Computed values

| formula | space group | system | method | IP [eV] |
|---|---|---|---|---|
| In₂Al₂PAs₃ | No. 8 | (010) face, film thickness 4.1 Å | HSE06@PBE | 5.85 |
| tetragonal bismuth(III) oxychloride | - | sheet, layer count 3 | r2SCAN+D4 | 7.82 |
| zincblende SiGe | - | (110) face, film thickness: 6.0 Å, termination: H | PBE | 4.75 |
| cristobalite-type boron arsenate | No. 82 | (100) face, film thickness 4.5 Å | PBEsol | 6.46 |
| A-type lutetium sesquioxide | - | (0001) face, film thickness 17.2 Å | PBEsol | 6.46 |
| aluminum(III) oxide | No. 148 | (112̄0) face, film thickness 4.8 Å | PBE0@PBE | 8.73 |
| zirconium orthogermanate | - | (001) film, thickness of about 11 Å, with substitution of the outermost O by Se | PBE | 4.85 |
| EuSrAsI | No. 160 | (112̄0) face, film thickness 4.5 Å | PBEsol | 2.60 |
| tin silicide (SnSi₅) | No. 156 | (112̄0) face, film thickness: 4.0 Å, termination: H | PBE0 | 5.88 |
| mercury(II) telluride | - | (110) film, thickness of about 12 Å, with substitution of the outermost Te by Se | revTPSS | 5.08 |
| indium gallium aluminum arsenide (InGaAlAs₃) | No. 44 | (100) face, film thickness 8.2 Å | r2SCAN | 5.24 |
| silicon(IV) sulfide | No. 137 | sheet, layer count 2 | HSE06@PBE | 6.26 |